Simulation summary

| compound | case | method | remark | ΔE$_{rxn}$ (electronic) [eV] | Δ$_r$G at 200 °C, p$_i$ = 1 bar for every gas [eV] | Δ$_r$G at 300 °C, p$_i$ = 1 bar for every gas [eV] | Δ$_r$G at 400 °C, p$_i$ = 1 bar for every gas [eV] |
|---|---|---|---|---|---|---|---|
| net reaction Rh(CH$_2$CHCH$_2$)(CO)$_2$ (gas) + 3 O$_2$ (gas) ⟶ Rh (solid) + 3 CO$_2$ (gas) + 2 CO (gas) + 5/2 H$_2$ (gas) | - | RPBE//rev-vdW-DF2 | this method missed its lab check, putting depositions too far uphill | -10.39 | -12.73 | -13.13 | -13.53 |
| conversion of 5 gaseous Ti(CH$_3$CH(CH$_3$)O)4 and 3 gaseous SiCl$_4$ into solid Ti$_5$Si$_3$, 20 gaseous CH$_3$C(CH$_3$)O, 4 gaseous H$_2$ and 12 gaseous HCl | - | RPBE//rev-vdW-DF2 | this method missed its lab check, putting depositions too far uphill | 31.99 | 7.33 | 2.92 | -1.49 |
| the reaction 2 Cu(hfac)(cod)(g) → Cu(s) + Cu(hfac)2(g) + 2 cod(g) | cod: 1,5-cyclooctadiene, hfac: hexafluoroacetylacetonate | rev-vdW-DF2 | this method missed its lab check, putting depositions too far uphill | 1.02 | 0.20 | 0.04 | -0.11 |
| reaction Ru(EtCp)(dmpd)(g) + CH3OH(g) → Ru(s) + Hdmpd(g) + EtCpH(g) + HCHO(g) | EtCpH: 1-ethylcyclopentadiene, Hdmpd: 2,4-dimethyl-1,3-pentadiene, dmpd: 2,4-dimethylpentadienyl | optB88-vdW//rev-vdW-DF2 | this method missed its lab check, putting depositions too far uphill | 0.46 | -0.68 | -0.89 | -1.10 |
| CoH(PF$_3$)$_4$(g) + 2 SiH$_3$N(CH$_3$)$_2$(g) → CoSi$_2$(s) + 4 PF$_3$(g) + 2 CH$_3$NCH$_2$(g) + 9/2 H$_2$(g) | - | optB88-vdW//rev-vdW-DF2 | this method missed its lab check, putting depositions too far uphill | 3.51 | -2.12 | -3.14 | -4.15 |
| the reaction 2 Ni(Me-amd)2(g) + 11/2 [AlH(CH3)2]2(g) → Ni2Al3(s) + 2 Al(Me-amd)(CH3)2(g) + 6 Al(CH3)3(g) + 2 CH3NC(CH3)NCH2(g) + 13/2 H2(g) | Me-amd: N,N'-dimethylacetamidinate | rev-vdW-DF2 | this method missed its lab check, putting depositions too far uphill | -1.68 | -8.33 | -9.56 | -10.80 |
| the reaction W(C6H6)2(g) + 3 H2(g) → W(s) + C6H6(g) + 3 C2H4(g) | - | r²SCAN+rVV10//rev-vdW-DF2 | this method missed its lab check, putting depositions too far uphill | -2.00 | -2.21 | -2.34 | -2.46 |
| reaction Ni(tmeda)Cl2(g) + 10/3 SiH2I2(g) → NiSi(s) + tmeda(g) + 5/3 SiI4(g) + 2/3 SiHCl3(g) + 3 H2(g) | tmeda: tetramethylethylenediamine | optB88-vdW//rev-vdW-DF2 | this method missed its lab check, putting depositions too far uphill | -1.87 | -3.01 | -3.21 | -3.41 |
| reaction Ta(N(CH3)2)5(g) + (CH3)2NNH2(g) → TaN(s) + 4 HN(CH3)2(g) + 2 CH3NCH2(g) | - | RPBE//rev-vdW-DF2 | this method missed its lab check, putting depositions too far uphill | -1.10 | -4.46 | -5.11 | -5.76 |
| reaction NiCp(NO)(g) + 11 O3(g) → Ni(s) + 5 CO2(g) + 3/2 H2(g) + NO(g) + 11 O2(g) + H2O(g) | - | r²SCAN+rVV10//rev-vdW-DF2 | this method missed its lab check, putting depositions too far uphill | -41.49 | -46.59 | -47.64 | -48.67 |
| reaction Ir(CH2CHCH2)(CO)3(g) + 1/4 N2H4(g) → Ir(s) + 3/2 C2H2(g) + 3 CO(g) + 3/2 H2(g) + 1/4 N2(g) | - | RPBE//rev-vdW-DF2 | this method missed its lab check, putting depositions too far uphill | 4.93 | 1.03 | 0.34 | -0.36 |
| reaction PtF$_6$(g) + 3 (CH$_3$)$_3$CNH$_2$(g) → Pt(s) + 3 CH$_3$C(CH$_2$)NH$_2$(g) + 3/2 C$_2$H$_4$(g) + 6 HF(g) | - | RPBE//rev-vdW-DF2 | this method missed its lab check, putting depositions too far uphill | -3.98 | -9.12 | -10.10 | -11.08 |
| reaction Co(tmeda)Cl2(g) + CH3CH(CH3)OH(g) → Co(s) + tmeda(g) + CH3C(CH3)O(g) + 2 HCl(g) | tmeda: tetramethylethylenediamine | RPBE//rev-vdW-DF2 | this method missed its lab check, putting depositions too far uphill | 1.08 | -0.64 | -0.93 | -1.22 |
| reaction 5 Mo(CO)6(g) + 3/2 Si2Cl6(g) + 9/2 H2(g) → Mo5Si3(s) + 30 CO(g) + 9 HCl(g) | - | RPBE//rev-vdW-DF2 | this method missed its lab check, putting depositions too far uphill | 25.67 | 4.72 | 0.70 | -3.25 |
| reaction ScCl3(g) + 7/2 Si2Cl6(g) → ScSi(s) + 6 SiCl4(g) | - | rev-vdW-DF2 | this method missed its lab check, putting depositions too far uphill | 0.06 | -0.46 | -0.54 | -0.62 |
| reaction MoCp2Cl2(g) + 2/3 BH3(g) → Mo(s) + 2 CpH(g) + 2/3 BCl3(g) | - | optB88-vdW//rev-vdW-DF2 | this method missed its lab check, putting depositions too far uphill | -0.29 | -1.18 | -1.36 | -1.53 |
| reaction 13/3 ScSi(s) + ScCp2Cl(g) → 1/3 ScCl3(s) + 5 ScH2(s) + 13/3 SiC(s) + 17/3 C(s) | - | optB88-vdW//rev-vdW-DF2 | this method missed its lab check, putting depositions too far uphill | -6.46 | -5.58 | -5.22 | -4.85 |
| reaction 1.723 W(s) + HCOOH(g) → 0.04255 W17O47(s) + WC(s) + H2(g) | - | RPBE//rev-vdW-DF2 | not checked against measurements | -1.79 | -1.64 | -1.56 | -1.49 |
| the reaction TiBr4(g) + 3 SiH3CH3(g) → TiSi(s) + 2 SiBr2(g) + 3 H2(g) + 3 CH4(g) | - | RPBE//rev-vdW-DF2 | this method missed its lab check, putting depositions too far uphill | 2.03 | -0.23 | -0.69 | -1.15 |
| reaction 5 Ta(N(CH3)2)5(g) + 6 NH3(g) → Ta5N6(s) + 25 HCN(g) + 43/2 H2(g) + 25 CH4(g) | - | optB88-vdW//rev-vdW-DF2 | this method missed its lab check, putting depositions too far uphill | 27.62 | -21.66 | -30.20 | -38.74 |
| reaction Ru(CO)5(g) + 3/2 AlH(CH3)2(g) → RuAl(s) + 1/2 Al(CH3)3(g) + 5 CO(g) + 3/2 CH4(g) | - | RPBE//rev-vdW-DF2 | this method missed its lab check, putting depositions too far uphill | 0.24 | -2.50 | -3.05 | -3.58 |
| reaction 2 W(s) + NH3(g) → W2N(s) + 3/2 H2(g) | - | r²SCAN+rVV10//rev-vdW-DF2 | not checked against measurements | 0.22 | -0.22 | -0.25 | -0.29 |
| reaction 1/2 [ScCl3]2(g) + 12 Al(CH3)2Cl(g) → Al3Sc(s) + 6 Al(CH3)Cl2(g) + 3 AlCl(g) + 18 CH3(g) | - | r²SCAN+rVV10//rev-vdW-DF2 | this method missed its lab check, putting depositions too far uphill | 36.17 | 25.57 | 23.72 | 21.89 |
| reaction Ti(N(CH3)2)2Cl2(g) + 1/2 [AlCl3]2(g) + 5/2 H2(g) → TiAl(s) + HN(CH3)2(g) + CH3NCH2(g) + 5 HCl(g) | - | r²SCAN+rVV10//rev-vdW-DF2 | this method missed its lab check, putting depositions too far uphill | 8.22 | 6.06 | 5.63 | 5.20 |
| reaction TiCpCl3(g) + 7/4 Si2H6(g) → TiSi2(s) + CpH(g) + 3/2 SiCl2(g) + 19/4 H2(g) | - | optB88-vdW//rev-vdW-DF2 | this method missed its lab check, putting depositions too far uphill | 2.78 | 0.06 | -0.46 | -0.97 |
| the reaction ZrCp2Cl2(g) + 17/2 SiH2Cl2(g) → ZrSi2(s) + 13/2 SiCl2(g) + 5 C2H4(g) + 1/2 H2(g) + 6 HCl(g) | - | rev-vdW-DF2 | this method missed its lab check, putting depositions too far uphill | 15.02 | 8.75 | 7.45 | 6.16 |
| reaction HfF$_4$(g) + 2 Si$_2$H$_6$(g) → HfSi$_2$(s) + 2 SiF$_2$(g) + 6 H$_2$(g), per HfF$_4$ consumed | - | r²SCAN+rVV10//rev-vdW-DF2 | this method missed its lab check, putting depositions too far uphill | 2.52 | -0.38 | -0.93 | -1.48 |